Computed values

| Compound | Space group | Theory | Density of electronic states at ε_F [per eV per atom] |
|---|---|---|---|
| Hf2CAs | P63/mmc | DFT-r2SCAN | 0.46 |
| AuIrCa4 | C2/c, No. 15 | DFT-r2SCAN | 0.49 |
| Al2GaTi2 | P4/m, No. 83 | DFT-r2SCAN | 0.55 |
| Ti6Si2P | P-62m, No. 189 | DFT-r2SCAN | 0.34 |